Computed values

Q: What does r2SCAN+rVV10 give for a (111)-oriented BaTiO$_3$/BaSnO$_3$ perovskite superlattice (3/1 cation-layer stacking, stress-free) (remark: not checked against measurements)?
A: The energy relative to 0.75 perovskite BaTiO3 + 0.25 perovskite BaSnO3 is 8.4 meV per formula unit.